Computed values

compound; case; theory; remark; lower limit of log10 of the uptake rate on Mo(110) over that on SiO2 (250 °C); lower limit of log10 of the uptake rate on Mo(110) over that on SiO2 (350 °C); upper limit of log10 of the uptake rate on Mo(110) over that on SiO2 (250 °C); upper limit of log10 of the uptake rate on Mo(110) over that on SiO2 (350 °C)
bare Mo(110) versus amorphous SiO2 with 4.1 OH per nm²; "initial uptake of tricarbonyl(cycloheptatriene)molybdenum after the inhibitor butanal (100 Pa; a layer with a one-molecule gap in each cell wherever it stays), precursor at 10 Pa"; transition-state theory on r2SCAN+rVV10 (no better than guessing on published processes); "this method missed its lab check on sticking probabilities; first steps on ideal surfaces, not a film's selectivity; one patch of a glass that a learned potential made; the limits are for a further step that takes 1 s or no time; the slab has a lower form; this approach missed its lab check on selectivity; uptake on Mo(110) is rough; uptake on SiO2 may be too low"; -20.9; -18.0; -18.2; -13.7